First-principles data

## hafnium zirconate (Pc), magnesium–tantalum complex (Mg_{Hf}–Ta_{Hf}), polar orthorhombic phase, Hf and Zr in alternate (001) planes, charge 0, spin 1/2, about C1 symmetry, nucleus: Zr with 7 O at 2.02 to 2.28 Å, 2.28 Å from the atom with the most spin
PBEsol on HSE06 geometries results
remark: the isotropic part is numerically unsure by about 3 MHz; the isotropic part lacks core polarization
isotropic hyperfine parameter a for zirconium-91: 8.90 MHz

## a-In-Zn-O (cation ratio In:Zn = 1:5), O atom (of those within 4 Å) whose 1s level changes most at an O vacancy (charge +2)
r²SCAN with a full core hole results
remark: such values missed their lab check; a learned potential made the glass; some sites aren't minima in HSE06; some sites include a lasting rearrangement of the glass
O K-edge onset shift relative to the same atom without the defect, averaged over the 3 sites bonded to 2 In and 2 Zn: -0.14 eV
O K-edge onset shift relative to the same atom without the defect, averaged over the 11 sites bonded to 1 In and 3 Zn: -0.35 eV
edge-onset shift of the O K-edge X-ray absorption, same atom with versus without the defect, mean over 9 sites bonded to 4 Zn: 0.14 eV
site-averaged oxygen K-edge X-ray absorption centroid shift (25 sites, each referenced to the same atom without the defect): -0.12 eV
shift of the intensity-weighted mean energy of the oxygen K-edge absorption from the same atom's defect-free value, minimum over 25 sites: -0.78 eV
highest value over 25 sites of the oxygen K-edge X-ray absorption centroid shift, referenced to the same atom without the defect: 0.35 eV

## single Rh adatom supported on a WS₂ monolayer sheet
HSE06+D3(BJ)//r²SCAN+rVV10 results
remark: the same calculation in r2SCAN+rVV10 missed its lab check on metal adatoms
E_ads (vs. isolated atom, negative = bound): -2.467 eV

## a regular Hf-O bond near the interface of HfO2 on Ge(001), 1.8 Å into the amorphous HfO2 from interface 1, the upper (001) face of Ge against HfO2, total charge 0, reaction: Hf-O + H2 → Hf-H + H-O
DFT-r2SCAN results
remark: one path at one site in one model; an end point may not be fully relaxed; not checked against measurements
energy of the initial state with respect to the neutral site plus free H₂: 0.27 eV
energy change from the isolated neutral site and gaseous H₂ to the final state: 1.31 eV

## 4H-carborundum, scandium–oxygen complex (Sc_{Si}–Oᵢ), 4H polytype, charge +1, spin 1, on the quasi-cubic site of Si, about C1 symmetry, nucleus: C with 3 Si at 1.82 to 1.85 Å and 1 Sc at 2.08 Å, 3.58 Å from the atom with the most spin
r²SCAN on HSE06 geometries results
remark: the ground state is unsure; in a test radical the isotropic part was over 25% off the all-electron value
isotropic ¹³C hyperfine coupling constant: 7.42 MHz
dipolar ¹³C hyperfine coupling constant T (A∥ = a_iso + 2T): 6.50 MHz

## uncovered, distorted (100) face of TaN in its cubic phase, C atom (bonded to 3 H and C; one of 3 alike) of intact adsorbed GaEt3, adsorbate coverage of 0.65 per nm²
PBEsol ΔSCF on r²SCAN+rVV10 geometries results
remark: not checked against measurements; the thin slab distorts; the surface is metastable, as it has a lower form; the slab is probably too thin, so it may be 0.4 eV off
C 1s core-level shift vs. C bonded to 3 H and C in gaseous TEGa (adsorbate-free surface work function added): -1.54 eV

## gas-phase protolysis MnCp2 + HI → MnCpI + CpH
PBE0-D3(BJ)//ωB97X-D3(BJ) results
remark: the same calculation in ωB97M-V missed its lab check on transition metals' reaction enthalpies; a ground state's spin is unsure
ΔH_rxn at 298 K: -70.7 kJ mol⁻¹

## OH adsorbed on the (111) surface of Rh precovered with 2.5 Me-amd per nm², 1.57 nm² cell, Me-amd: N,N'-dimethylacetamidinate
RPBE//rev-vdW-DF2 results
remark: the same calculation in rev-vdW-DF2 missed its lab check on clean surfaces; the clean surface's cell may differ in width
ΔE_ads relative to the clean surface (positive = weaker adsorption): -0.02 eV